Calculated properties

Compound  Symmetry  System  Method  Remark  Result
Re1 S10 Ta4  #8  lattice fixed to that of Ta4ReSe10  HSE06  -  density of states N(E) averaged over approximately E_F ± 0.4 eV 0.152 states/eV per atom; degree of spin polarisation around E_F -8.80 %; maximum local spin moment 0.511 μ_B
Sb4MnSe8  R-3m  +2.4% biaxial strain in the (0001) plane  PBEsol+SOC  -  density of states N(E) averaged over approximately E_F ± 0.4 eV 0.419 states/eV per atom; maximum local spin moment 3.741 μ_B; largest absolute orbital contribution to an atom's magnetic moment 0.029 μ_B
Hf5Zr3Pt2Cu2  Cm  at 3 GPa  SG4  -  density of states N(E) averaged over approximately E_F ± 0.4 eV 0.670 states/eV per atom
Co3 Nb1  #166  -  optB86b-vdW  -  density of states N(E) averaged over approximately E_F ± 0.4 eV 1.104 states/eV per atom
In4 La1 Rh2 Y1  #12  -  optPBE-vdW  -  density of states N(E) averaged over approximately E_F ± 0.4 eV 0.544 states/eV per atom
Rh6 V7  #166  -  PBEsol  -  density of states N(E) averaged over approximately E_F ± 0.4 eV 1.097 states/eV per atom; degree of spin polarisation around E_F -0.34 %; maximum local spin moment 0.334 μ_B
Ta6NbWC4N4  Fmm2  +2% uniaxial strain along [010]  r2SCAN+SOC  -  density of states N(E) averaged over approximately E_F ± 0.4 eV 0.424 states/eV per atom
Nb1 Pd12 Sb2 Zr1  #139  -  PBEsol  -  density of states N(E) averaged over approximately E_F ± 0.4 eV 0.494 states/eV per atom
W5Mo7  P2/m  -2% biaxial strain in the (001) plane  LDA  doubtful  density of states N(E) averaged over approximately E_F ± 0.4 eV 0.576 states/eV per atom
Co1 Se5 Ta1  #63  -  r2SCAN+rVV10  -  density of states N(E) averaged over approximately E_F ± 0.4 eV 0.566 states/eV per atom
Al3 B5 N5 P3  #156  -  r2SCAN+D4  -  density of states N(E) averaged over approximately E_F ± 0.4 eV 0.280 states/eV per atom
Pd1 Sn1 Ti6  #143  -  BEEF-vdW  -  density of states N(E) averaged over approximately E_F ± 0.4 eV 1.234 states/eV per atom
Ba3 Ge3 Pb2 Sb1 Sr3  #5  (010) plane strained biaxially by -2%  PBEsol  -  density of states N(E) averaged over approximately E_F ± 0.4 eV 0.536 states/eV per atom; ΔE vs. the undeformed cell 6.495 meV/atom; average of the two in-plane principal stresses (tension taken as positive) -1.605 GPa
C6 Cr1 Si4 W1  #156  -  HSE06  -  density of states N(E) averaged over approximately E_F ± 0.4 eV 0.140 states/eV per atom; degree of spin polarisation around E_F 20.36 %; maximum local spin moment 2.363 μ_B
As2 Ga3 In3 N3 P1  #1  -  HSE06  -  density of states N(E) averaged over approximately E_F ± 0.4 eV 0.099 states/eV per atom
Mo3VS8  P-6m2  at 4.5 GPa  r2SCAN+rVV10  -  density of states N(E) averaged over approximately E_F ± 0.4 eV 0.109 states/eV per atom; degree of spin polarisation around E_F -48.59 %; maximum local spin moment 0.898 μ_B